Computed values

Q: What does r2SCAN meta-GGA give for zincblende AlN with 33.3% Y cation substitution (σ = 0, single SQS configuration, Al<sub>32</sub>Y<sub>16</sub>N<sub>48</sub>) (remark: not checked against measurements)?
A: The unit-cell dimension a is 4.658 angstrom.

Task: estimate the scalar-relativistic r2SCAN result for an isolated system of one neutral zinc atom and one neutral iridium atom (head-on approach along the lowest potential curve found, at the stated c.m. energy) (remark: not checked against measurements; lacks spin-orbit coupling, which matters here).
Answer: internuclear separation at closest approach for E = 1 eV 1.894 angstrom, internuclear separation at closest approach for E = 3 eV 1.782 angstrom, internuclear separation at closest approach for E = 10 eV 1.595 angstrom, internuclear separation at closest approach for E = 30 eV 1.369 angstrom and internuclear separation at closest approach for E = 100 eV 1.109 angstrom

Task: estimate the transition-state theory with Eckart tunneling on ωB97M-V//ωB97X-D3(BJ) result for the gas-phase protolysis NiCp2 + HI → NiCpI + CpH (remark: this method missed its lab check on rates).
Answer: log10 of the per-collision reaction probability at 100 °C in the high-pressure limit -13.6, log10 of the per-collision reaction probability at 200 °C in the high-pressure limit -11.4, log10 of the per-collision reaction probability at 300 °C in the high-pressure limit -10.0 and log10 of the per-collision reaction probability at 400 °C in the high-pressure limit -9.0

Task: estimate the ωB97X-D3(BJ) result for the reactant-side complex (gas-phase ligand exchange, ScBr<sub>3</sub> + SiH<sub>2</sub>Cl<sub>2</sub> → ScBr<sub>2</sub>Cl + SiH<sub>2</sub>BrCl) (2S+1 = 1).
Answer: d(Si–Br) for the bond formed by the reaction 3.43 angstrom and Si-Br MBO (bond formed on reaction) 0.07

Task: estimate the rev-vdW-DF2 result for SiH<sub>3</sub>SiH<sub>2</sub> dissociation into SiH<sub>3</sub> and SiH<sub>2</sub> on the Ni-terminated (100) surface of δ-Ni<sub>2</sub>Si (lattice axes b < a < c) (remark: not checked against measurements; a bond is so stretched that an adsorbate may be little more than its pieces).
Answer: ΔE<sub>rxn</sub> (species adsorbed separately) -0.35 eV

Task: estimate the rev-vdW-DF2 result for cyclo[C(CHCH<sub>3</sub>)CHCHCHCH]* → cyclo[C(CHCH<sub>2</sub>)CHCHCHCH]* + H* on Ir(111).
Answer: transition-state C–H bond length for the bond being broken 1.48 angstrom, magnitude of the imaginary vibrational wavenumber at the saddle point, slab kept rigid 751 cm⁻¹, net Bader charge of the adsorbate at the transition state -0.14 e and ZPVE correction to the forward barrier height -0.14 eV

Task: estimate the transition-state theory on CCSD(T)//PBE0-D3(BJ) result for the gas-phase reaction Se(iPr)2 → SeH(iPr) + propene (remark: not checked against measurements).
Answer: log10 of the high-pressure-limit rate constant in s⁻¹ at 200 °C -12.6, log10 of the high-pressure-limit rate constant in s⁻¹ at 300 °C -7.8 and log10 of the high-pressure-limit rate constant in s⁻¹ at 400 °C -4.5

Task: estimate the transition-state theory with Eckart tunneling on PW6B95-D3(BJ)//ωB97X-D3(BJ) result for the gas-phase abstraction TaCl5 + CH3 → TaCl4 + CH3Cl (remark: not checked against measurements; strong spin-orbit coupling is left out).
Answer: base-10 logarithm of the limiting high-pressure rate constant k<sub>∞</sub> in cm³ molecule⁻¹ s⁻¹ at 100 °C -16.6, base-10 logarithm of the limiting high-pressure rate constant k<sub>∞</sub> in cm³ molecule⁻¹ s⁻¹ at 200 °C -15.7, base-10 logarithm of the limiting high-pressure rate constant k<sub>∞</sub> in cm³ molecule⁻¹ s⁻¹ at 300 °C -15.2 and base-10 logarithm of the limiting high-pressure rate constant k<sub>∞</sub> in cm³ molecule⁻¹ s⁻¹ at 400 °C -14.7

Task: estimate the r2SCAN+rVV10//rev-vdW-DF2 result for TaBr<sub>4</sub> adsorbed on the N termination of epsilon-TaN(10-11) (remark: the same calculation in rev-vdW-DF2 missed its lab check on binding energies; some starts fell apart, so it may be short-lived).
Answer: harmonic free energy of adsorption at 10 Pa and 200 °C -4.23 eV, harmonic free energy of adsorption at 10 Pa and 300 °C -3.93 eV and harmonic free energy of adsorption at 10 Pa and 400 °C -3.64 eV

Q: What does rev-vdW-DF2 give for NO adsorbed on Al/Co-terminated CoAl(110)?
A: The adsorption-induced change in zero-point energy is 0.06 eV, the total net Bader charge summed over the adsorbate atoms is -0.70 e, the ΔWF on adsorption, 0.91 nm² per adsorbate is 0.26 eV and the upper end of the adsorbate's harmonic vibrational spectrum is 1502 cm⁻¹.

Q: What does transition-state theory on CCSD(T)//PBE0-D3(BJ) give for the gas-phase reaction SbH2(NEt2) → SbH + HNEt2 (remark: not checked against measurements; the products need a change of spin)?
A: The log10 of the high-pressure-limit rate constant in s⁻¹ at 200 °C is -4.3, the log10 of the high-pressure-limit rate constant in s⁻¹ at 300 °C is -1.2 and the log10 of the high-pressure-limit rate constant in s⁻¹ at 400 °C is 0.9.

Q: What does r2SCAN-D4//ωB97X-D3(BJ) give for the gas-phase ion-pair formation e⁻ + AlCl3(py) → AlCl2(py)⁺ + Cl⁻ + e⁻ (py: pyridine) (remark: not checked against measurements)?
A: The 0 K thermochemical limit for the reaction is 7.28 eV.

Q: What does ωB97M-V//ωB97X-D3(BJ) give for the gas-phase ion-pair formation e⁻ + Sn(NHMe)(NEtMe) → Sn(NEtMe)⁻ + NHMe⁺ (rearranged) + e⁻ (remark: not checked against measurements)?
A: The 0 K thermochemical limit for the reaction is 8.19 eV.

Q: What does rev-vdW-DF2 give for Rh(acac)(CO)2 adsorbed on Si-terminated MnP-type RhSi(011) (axes b < a < c) (acac: acetylacetonate) (remark: this method missed its lab check)?
A: The adsorption energy E<sub>ads</sub> (negative = bound) is -2.92 eV and the formation energy w.r.t. Rh(s) + CH<sub>4</sub>(g) + H<sub>2</sub>O(g) + H<sub>2</sub>(g) is 6.81 eV.

Q: What does r2SCAN with HSE06 band edges + a polaron self-interaction correction give for a scandium atom occupying a hafnium lattice site (Sc<sub>Hf</sub>) in ordered Hf<sub>0.5</sub>Zr<sub>0.5</sub>O<sub>2</sub> (Cmmm) (remark: this method missed its lab check on levels)?
A: The 0–0 transition energy for electron capture starting from charge state 0 is 4.68 eV, the Franck–Condon relaxation energy on electron trapping by the 0 charge state is 1.27 eV, the mean energy of the phonons coupled to electron capture by a center of charge 0 is 51 meV, the lower-bound Huang-Rhys factor for capture of an electron by the defect with charge 0 is 24.8, the classical barrier for electron capture by multiphonon emission at a center of charge 0 is 2.28 eV and the emission bandwidth at 300 K for electron capture by a center of charge 0 is 0.69 eV.

Task: estimate the RPBE on r2SCAN geometries result for scandium on a rhodium site at an antiphase domain boundary lying on (110) in rhodium aluminide (Pm-3m) (fault vector 1/2[1-11], slid laterally off the ideal configuration) (remark: not checked against measurements).
Answer: E<sub>seg</sub> at the site nearest the fault plane, negative for binding -0.982 eV